[HSE06 ΔSCF on r2SCAN+rVV10 geometries] surface-hydroxylated m-HfO2(-111) (2.3 OH_t and 2.3 OH_br per nm²), Cl atom (bonded to W) of intact adsorbed WCl6, coverage 0.76 per nm² (remark: its lab check passed, but had no case like this; at best metastable, as a reacted form is lower; a bond of the surface opens; less sure, as electrons probably drifted into a level that the hole pulls down): BE(Cl 2p3/2) relative to E_vac of the surface prior to adsorption (single-line experimental calibration) = 203.72 eV